Computed values

| Formula | System | Functional | Remark | Result |
|---|---|---|---|---|
| 1H-WS2 monolayer (free-standing) with two nearest-possible S vacancies on opposite faces, plus one Si atom | - | HSE06-D3(BJ) on r2SCAN+rVV10 geometries | r2SCAN+rVV10 missed the one such barrier measured; bonds of the sheet break open; partly strain, at r2SCAN+rVV10's lattice constant | through-sheet diffusion barrier measured from the landing position 2.93 eV; saddle-point energy for passage through the sheet relative to the isolated atom -1.53 eV; saddle-point energy for passage through the sheet, relative to the pristine-sheet adatom -0.07 eV |
| one Ga atom on free-standing monolayer h-BN with a 21.8° tilt boundary of pentagons and heptagons, with N-N bonds | - | r2SCAN+rVV10 | not checked against measurements | permeation barrier through the sheet from the upper side, relative to the adsorption site where the atom lands 2.59 eV; penetration barrier from below, relative to the landing site 2.59 eV |
| Zn adatom on freestanding 1T-PtSe2 (monolayer) with an isolated Pt vacancy | - | r2SCAN+rVV10 | not checked against measurements; may not be converged; a trap on the path costs more to leave; from below, a trap on the path costs more to leave; the highest hop lies on one face, not in the crossing; leaving the opening costs more; this method shows no barrier at that structure | permeation barrier through the sheet from the upper side, relative to the adsorption site where the atom lands -0.06 eV |
| individual Sr atom on a free-standing 1H-WS2 monolayer in which O occupies one S site of the upper S plane | - | rev-vdW-DF2 on r2SCAN+rVV10 geometries | not checked against measurements; assumes that the spin changes freely | permeation barrier through the sheet from the upper side, relative to the adsorption site where the atom lands 8.58 eV; penetration barrier from below, relative to the landing site 7.81 eV |
| one F atom on free-standing monolayer h-BN with a 21.8° tilt boundary of pentagons and heptagons, with N-N bonds | the relaxed defect's two sides differ, and one is called the upper | RPBE-D3(0) on r2SCAN+rVV10 geometries | r2SCAN+rVV10 missed the one such barrier measured; bonds of the sheet break open; the atom probably desorbs more easily than it passes; partly strain, at r2SCAN+rVV10's lattice constant | permeation barrier from above, referenced to the landing site 4.01 eV; barrier to pass through the sheet from where it lands, from below 4.27 eV |
| individual Re atom on a free-standing 1H-WSe2 monolayer in which O occupies one Se site of the upper Se plane | - | HSE06+rVV10 on r2SCAN+rVV10 geometries | not checked against measurements; a trap on the path costs more to leave; leaving the opening costs more | penetration barrier from below, relative to the landing site 1.10 eV |
| one B atom on free-standing single-layer 1H-MoS2 bearing one top-face O-for-S substitution | - | HSE06-D3(BJ) on r2SCAN+rVV10 geometries | r2SCAN+rVV10 missed the one such barrier measured; bonds of the sheet break open; a trap on the path costs more to leave; only between two bound sites, not for getting free; partly strain, at r2SCAN+rVV10's lattice constant | permeation barrier from above, referenced to the landing site 1.15 eV; barrier to pass through the sheet from where it lands, from below 1.20 eV |
| lone calcium atom on a free-standing one-layer 1H-WSe2 membrane with a top-side Se vacancy dimer | - | HSE06+rVV10 on r2SCAN+rVV10 geometries | not checked against measurements; assumes that the spin changes freely | permeation barrier through the sheet from the upper side, relative to the adsorption site where the atom lands 5.20 eV; penetration barrier from below, relative to the landing site 3.82 eV |